Simulation summary

According to DFT-LDA, the (1 0 0) surface of ZrLi2O3 (Cmmm) (film 10.5 angstroms in thickness) (remark: doubtful: it includes the strain energy of another functional's geometry) has a surface energy of 1.17 J/m2.